Calculated properties

Within r²SCAN, CdHg2C3N6 (C2/m) (remark: doubtful: the cell and its end members may not have kept one structure) is found to have a formation energy referenced to the R-3m phases of CdCN2 and HgCN2 of -0.793 meV atom⁻¹.